Calculated properties

LDA predicts that HgPNI2 [Amm2] (at 2 GPa) has a hole conductivity effective mass (directional harmonic mean) of 0.803 m_0.

WC gives Ge<sub>2</sub>N<sub>2</sub>O [No. 139] (at 4.5 GPa) a density of states N(E) averaged over approximately E<sub>F</sub> ± 0.2 eV of 0.124 states/eV per atom.